{"compound": "thermally driven atomic layer deposition of ruthenium on its own (0001) surface with (CH3)3CNH2 dosed after Ru(cod)(CO)3", "system": "doses: 10 Pa for 2 s then 100 Pa for 10 s, with 5 s purges, cod: 1,5-cyclooctadiene", "method": "a mean-field microkinetic model on r2SCAN+rVV10//rev-vdW-DF2 (worse than guessing on published processes)", "remark": "this model missed its lab check; the model has no sink for the precursor's carbon, so any that stays limits growth; no growth of Ru, with solid C favoured; that may be false, as this functional puts deposition too far uphill", "net growth per cycle (GPC) of Ru at 100 °C [atoms/nm²]": 0.00, "net growth per cycle (GPC) of Ru at 200 °C [atoms/nm²]": 0.00, "net growth per cycle (GPC) of Ru at 300 °C [atoms/nm²]": 0.00, "net growth per cycle (GPC) of Ru at 400 °C [atoms/nm²]": 0.00}